WMoS₂Te₂ (space group P2/m), two-dimensional (2D) nanosheet, 1 layer thick by optB88-vdW (remark: doubtful: it includes the strain energy of another functional's geometry) -> E_form -0.37 eV/atom